K2Mn2O3 (P21/c) by PBE+U -> lattice constant a 6.090 Å, lattice constant b 6.560 Å, lattice constant c 6.451 Å, β of the conventional cell 114.1 °